DFT results

With linear response in PBEsol, we obtain for Cu2LiP2 [I4/mmm] an electron-phonon coupling constant λ of 0.21. Calculations on CuGeZr4 [I422] with linear response in PBEsol yield an electron-phonon coupling constant λ of 0.69. With linear response in r2SCAN, we obtain for Cu2ScTl [Fm-3m] an electron-phonon coupling constant λ of 0.34. Calculations on SnTc2Zr [Fm-3m] with linear response in PBEsol yield an electron-phonon coupling constant λ of 0.55. With linear response in PBEsol, we obtain for MgNSc3 [Pm-3m] an electron-phonon coupling constant λ of 0.48. Calculations on CdCu [Pm-3m] with linear response in PBEsol yield an electron-phonon coupling constant λ of 0.32. With linear response in r2SCAN, we obtain for H3Li2Pd [Immm] an electron-phonon coupling constant λ of 0.80. With linear response in PBEsol, we obtain for HLi2 [R-3m] an electron-phonon coupling constant λ of 0.50. With linear response in PBEsol, we obtain for BiPdTe [P-3m1] an electron-phonon coupling constant λ of 0.61. Calculations on BaPPd [P2_13] with linear response in PBEsol yield an electron-phonon coupling constant λ of 0.26. Calculations on Be2HSi3Th3 [P-62m] with linear response in PBEsol yield an electron-phonon coupling constant λ of 0.30. With linear response in PBEsol, we obtain for LuPd2Zr [Fm-3m] an electron-phonon coupling constant λ of 0.85.